Calculations on a free-standing HfO₂ slab (parent phase: non-polar orthorhombic Pbcn, orientation: (111), cation layers: 5) (orientation referred to a 4.9 Å × 5.7 Å × 5.2 Å cell, in-plane strain εxx = εyy = -3%, uncovered faces) with r2SCAN+rVV10 (remark: not checked against measurements; it may have no barrier to the lower form; only metastable) yield an absolute in-plane polar displacement of the cations with respect to the anions at mid-film of 0.167 angstrom and an out-of-plane cation–anion polar displacement magnitude δ⊥ at the film center of 0.012 angstrom.
Calculations on a freestanding TiO₂ thin film with (100) surfaces and 6 cation layers derived from the orthorhombic α-PbO₂-type structure (Pbcn) (indices for (a, b, c) = (4.5, 5.5, 4.9) Å, 1 H₂O(ads) per 27 Å² on each side) with r2SCAN+rVV10 (remark: not checked against measurements) yield an absolute in-plane polar displacement of the cations with respect to the anions at mid-film of 0.026 angstrom and an out-of-plane cation–anion polar displacement magnitude δ⊥ at the film center of 0.000 angstrom.